With r²SCAN, we obtain for the (130) surface of BaCu4S4 (space group I4/m) a surface energy of 0.37 J/m².
With r²SCAN, we obtain for the (001) facet of scandium cobalt silicide (ScCoSi) (space group P4/nmm, tetragonal) a surface energy of 0.96 J/m².